Simulation summary

Q: What does PBEsol give for ZrHfSr2O6 [P4/mmm]?
A: The volume per atom is 13.9 Å³ per atom.

Task: estimate the PBEsol+D3 result for Zn2HgCdS4 [P3m1].
Answer: harmonic average of the effective mass of holes over crystal directions 0.402 m_0

Task: estimate the GFN1-xTB (tight binding) result for HfSi5C6 [P3m1].
Answer: computed band-gap energy 1.14 eV

Q: What does AM05 give for Ga3AlN4 [P3m1] (-2.25% uniaxial strain along [11-20])?
A: The electron band mass is 0.20 m_0.